Q: What does rev-vdW-DF2 give for Ge2SbGaTe5 (space group P3m1) (-0.75% biaxial strain in the (0001) plane)?
A: The density of states within about 0.2 eV of the Fermi level is 0.318 states/eV per atom.

Q: What does r²SCAN give for N$_{5}$Ti$_{3}$Zr$_{2}$ (space group I4/mmm) (biaxial ε$_{∥}$ = -1.5%, (001) plane)?
A: The density of states within about 0.2 eV of the Fermi level is 0.382 states/eV per atom.

Task: estimate the r²SCAN result for Au$_{2}$Cd$_{3}$Ni$_{3}$ (space group Pmmm) (biaxial ε$_{∥}$ = -0.8%, (001) plane).
Answer: density of states within about 0.2 eV of the Fermi level 0.373 states/eV per atom, energy relative to the unstrained cell 1.041 meV/atom and mean in-plane stress, positive in tension -1.304 GPa

Task: estimate the PBEsol result for AgSr2CBr (space group P4/mmm).
Answer: density of states within about 0.2 eV of the Fermi level 0.304 states/eV per atom